vdW-DF3-opt2 run on Na2PbBr4 in C2/m, no. 12 (remark: doubtful: it includes the strain energy of another functional's geometry) finished: formation energy = -1.46 eV/atom
PBEsol+DMFT run on Ba2CoAuN2 in Pmmm finished: largest lasting moment of a d shell in the paramagnet = 1.642 μB, largest instantaneous moment of a d shell = 1.937 μB